r2SCAN+rVV10 run on tetragonal EuMnBi2 in I4/mmm, No. 139 finished: energy of the lowest plasmon mode = 12.41 eV, energy width ΔE of the hyperbolic window = 0.39 eV
r²SCAN run on hexagonal Y3Mg3RhIrCu in P-6, No. 174 finished: energy of the lowest plasmon mode = 12.44 eV, energy width ΔE of the hyperbolic window = 0.00 eV
r²SCAN run on trigonal Zr8Sn4CN3 in P-3m1, No. 164 finished: energy of the lowest plasmon mode = 14.75 eV, energy width ΔE of the hyperbolic window = 0.00 eV
r²SCAN run on DyRu3B2 in P6/mmm finished: energy of the lowest plasmon mode = 16.98 eV
r²SCAN run on tetragonal ScPt5Al2 in I4/mmm, No. 139 finished: energy of the lowest plasmon mode = 21.53 eV, energy width ΔE of the hyperbolic window = 0.00 eV
r²SCAN run on orthorhombic Ca2Ni7P4 in Pmn21, No. 31 finished: energy of the lowest plasmon mode = 17.93 eV, energy width ΔE of the hyperbolic window = 0.00 eV
r²SCAN run on Y3Mg3CuAuZn in P-6 finished: energy of the lowest plasmon mode = 3.98 eV, above-plasmon transparency window width = 0.00 eV, energy width ΔE of the hyperbolic window = 0.00 eV
r²SCAN run on Nb4ZnGeC2 in P-6m2 finished: energy of the lowest plasmon mode = 18.85 eV, energy width ΔE of the hyperbolic window = 0.00 eV